| Compound | Space group | Case | Functional | Remark | Result |
|---|---|---|---|---|---|
| InSe3 | P1 | P on Se's site, site 1a at 0.98 0.73 0.35 | DD-RSH-CAM | - | (-1/+1) thermodynamic transition level above the valence band edge 0.59 eV; (-1/+1) thermodynamic transition level below the conduction band edge 1.00 eV |
| Ba₃AuSi₂ | P2₁/c, no. 14 | barium diffusion via vacancies, path: the easiest that leads in all three directions | r2SCAN on a learned potential's paths | - | migration energy for three-dimensional diffusion 0.63 eV |
| Sr₂ScGaS₅ | Cmc2₁, no. 36 | antisite scandium on the gallium sublattice (ScGa), in the growth that favours it most | r2SCAN with HSE06 band edges | further charges may be stable | defect formation energy E^f for a mid-gap Fermi level 0.51 eV |
| beta-TaON | - | substitutional nickel impurity at the tantalum site (NiTa) | r2SCAN with HSE06 band edges | further charges may be stable | number of unpaired electrons in the +3 charge state 0.00; number of unpaired electrons in the +2 charge state 1; number of unpaired electrons in the +1 charge state 2; number of unpaired electrons in the -2 charge state 3; number of unpaired electrons in the -3 charge state 2 |
| InP | F-43m | Se migration by the vacancy mechanism, zinc-blende, on P's site, paired with a vacancy of P, charge 0 | DFT (r2SCAN) | - | ΔEm for 3D migration 2.21 eV; highest saddle-point energy for solute jumps 1.81 eV |
| NaCl-type GaTe | - | (110) slab, outermost layer GaTe, subsurface GaTe | DFT (r2SCAN) | - | E_surf 0.28 J/m2 |
| PdBr | R3̄m, no. 166 | - | r2SCAN+rVV10 | - | minimum Pd–Br interatomic distance 2.56 Å |
| baddeleyite-type HfO₂ | - | copper–tin defect pair (Cuᵢ–Sn_{Hf}) | DFT (r2SCAN) | some electrons of Sn_Hf–Cu_i(-3) may be the host's own; the host may rearrange around Sn_Hf–Cu_i(-3) | metastable (-3/-2) thermodynamic transition level above the valence band edge 4.18 eV |
| Zr₃SiO₈ | I4̄2m, no. 121 | substitutional chlorine impurity at the oxygen site (ClO), site 8i at 0.2 0.2 0.42 | r2SCAN with HSE06 band edges | further charges may be stable | zero-phonon line for hole capture in charge state 0 4.87 eV; relaxation energy for hole capture in charge state 0 0.75 eV; average phonon energy ⟨ħω⟩ for hole trapping at a defect of charge 0 78 meV; HR factor S, lower limit (h⁺ capture, charge state 0) 9.7; crossing-point barrier for nonradiative multiphonon hole capture by the center in charge state 0 5.62 eV; photoluminescence peak energy for radiative recombination of a valence-band hole with the defect in charge state 0 4.12 eV |
| CuGa₀.₁₂₅B₀.₈₇₅S₂ | I4̄2d, no. 122 | randomly substituted solid solution | DFT (r2SCAN) | - | volume 14.6 A^3/atom |
| BaGeTeO₆ | P6̄c2, no. 188 | substitutional antimony impurity at the tellurium site (SbTe) | hybrid DFT (HSE06) | further charges may be stable | (0/+1) thermodynamic transition level above the valence band edge 0.48 eV; donor ionization energy (0/+1) 4.47 eV; acceptor ionization energy (-1/0) 1.19 eV; (-1/0) thermodynamic transition level below the conduction band edge 3.76 eV |
| IrVO₅ | C2/c, no. 15 | (001) slab, outermost layer half a plane of Ir, subsurface O | DFT (r2SCAN) | - | work function φ 6.80 eV |